We ran r2SCAN+rVV10 shifted to the HSE06 gap on RbLiCuBr4 in P-1 and found that its refractive index (589 nm, 35° from c) is 2.18, its refractive index at 589 nm in a direction 35° from the a axis is 2.31 and its index of refraction at 589 nm along a principal axis tilted 39° from b is 2.52.

When C$_9$H$_{11}$N$_3$O$_2$S in P$\bar{1}$ is calculated with r2SCAN+rVV10, the energy spacing of the two uppermost valence bands is 0.01 eV.

When BaZn(CO3)F2 in P63/m is calculated with DFT-r2SCAN, the oxygen 2p occupation number per atom is 4.9, the normalized first moment of the occupied O 2p projected density of states about the VBM is -3.21 eV, the fluorine 2p occupation number per atom is 5.8 and the normalized first moment of the occupied F 2p projected density of states about the VBM is -2.22 eV.

We ran r2SCAN+rVV10 on In$_3$SnSe$_6$ in P2$_1$/m and found that its ΔE$_f$ is -0.55 eV atom⁻¹.